| Crystal | Case | Method | Electron affinity [eV] |
|---|---|---|---|
| CuPt-ordered In₂PAs | (112̄0)-oriented surface, 6.3 Å thick film | hybrid DFT (HSE06) | 4.29 |